Simulation summary

With r2SCAN+rVV10, we obtain for the band of the bend of OH bonded to two Hf (the 2nd highest in wavenumber of 5 such; one mode per cell) at the reacting site before the step O-HfCl3* + H2O → O-HfCl2(OH)* + HCl (earlier: HfCl4 binds at O-H and loses Cl as HCl) on amorphous HfO2 with 6.7 OH per nm² (1.2 nm² cell) (remark: such values missed their lab check in r2SCAN+rVV10; one small patch, and a learned potential made the glass) a harm. freq. of 926 cm^-1 and a harmonic vibrational frequency upon H-to-D isotopic substitution of 668 cm^-1.

Calculations on N on O's site next to interstitial Zn in wurtzite ZnO (space group P63mc) (in its lowest form at each charge) with DFT-HSE06 (remark: not checked against measurements) yield a relaxation volume of the defect with charge +1, electron chemical potential at the VBM of 13.6 Å^3, a trace of the relaxation volume tensor for q = +1, EF at the CBM of 16.2 Å^3, a biaxial strain coefficient of the formation energy ((001) plane, tensile strain positive) in charge state +1, Fermi energy at the valence-band maximum of -125 meV/%, a strain derivative of the defect formation energy for uniaxial stress along [100] (tensile strain positive), charge state +1, EF at the VBM, minimum over defect orientations of -58 meV/% and a max ∂E_form/∂ε for [100] uniaxial stress, tension positive, maximum taken over orientations, charge state q = +1, εF = VBM of -18 meV/%.

Calculations on the band of the O-H stretch of OH bonded to two Al (the higher in wavenumber of 2 such; 3 modes per cell) at the reacting site before the step Ru(chd)(CO)3 → Ru(chd)(CO)2* + CO (chd = 1,3-cyclohexadiene) on hydroxylated α-Al2O3(0001) surface with 15.3 bridging OH groups per nm² (cell area 1.4 nm²) with rev-vdW-DF2 (remark: such values missed their lab check in r2SCAN+rVV10) yield an intensity-weighted average harmonic wavenumber of 3732 cm^-1.

Calculations on Al(N(CH3)3) adsorbed on Rh(111) precovered with 9.9 AlCl per nm² (1.01 nm² cell) with rev-vdW-DF2 (remark: the surface itself rearranges; the layer rearranges into a higher form than its reference, and a lower one may exist; an adsorbed state may be short-lived) yield a q_Bader(ads) of 2.11 e and a work function change upon adsorption, ΔΦ of -1.54 eV.

With r2SCAN on r2SCAN+rVV10 geometries, we obtain for an N atom (in C4H10N; bonded to H and C, and to Ti of the surface) of the adsorbed product of the step SiH2(NHtBu)2 → SiH2(NHtBu)* + NHtBu* on clean TiN(100) surface (adsorption density 0.86 nm⁻²) (remark: the program warned about the relaxation's electronic state; the product may have lower forms) a Bader effective charge of nitrogen in the ground state of -1.27 e.

Calculations on the reaction Zn-O + CH3OH → Zn-OCH3 + H-O of one molecule with one Zn-O bond in non-crystalline InGaZnO4 (minimum over the sampled bonds of this type) with PBE0-D3(BJ) on r2SCAN+rVV10 geometries (remark: barely checked against measurements; a learned potential made the glass; probably about 0.2 eV too low, to judge by coupled cluster on molecules; the search is unsure in glasses with a metal; the molecule may have easier ways to react; a higher saddle may lie on the way) yield an E(TS) − E(free molecule) − E(empty glass) of 0.95 eV.

With optB86b-vdW on r2SCAN geometries, we obtain for Sn_Al in PtAl2 intermetallic (space group Fm-3m, cubic) (remark: not checked against measurements) a solution energy of Sn relative to bulk Sn and bulk Al of 0.85 eV.

Calculations on a Ge_Si-Al_Si pair in 4H-SiC (space group P6_3mc, hexagonal) (4H polytype, charge 0, spin 1/2, on the hexagonal site of Si and the hexagonal site of Si, about C1 symmetry, nucleus: Si with 4 C at 1.87 to 1.90 Å, 1.87 Å from the atom with the most spin) with PBEsol on HSE06 geometries (remark: probably depends on the cell's size; rough, as it's sensitive to the k-mesh; the isotropic part lacks core polarization) yield a Si-29 contact hyperfine constant of 7.42 MHz and an axial component b of the ²⁹Si hyperfine tensor (A∥ = a + 2b) of -1.78 MHz.